Calculated properties

Task: estimate the DFT-PBEsol result for NbSi5C6 (space group P3m1).
Answer: density of states within about 0.4 eV of the Fermi level 0.172 states/eV per atom

Task: estimate the DFT-PBE result for Ni3Pt (space group R-3m).
Answer: density 12.40 g/cm³, mean distance to the nearest neighbour 2.509 Å, lattice constant a 2.634 Å, lattice constant c 24.83 Å and mean distance from the Pt site to its 12 nearest neighbours 2.652 Å

Task: estimate the DFT (LDA) result for AuIn3 (space group P63/mmc) (remark: doubtful: it includes the strain energy of another functional's geometry).
Answer: formation energy 0.04 eV/atom

Task: estimate the HSE06@PBE result for MgPbCl2Br2 (space group Cm).
Answer: calculated smallest direct gap 4.629 eV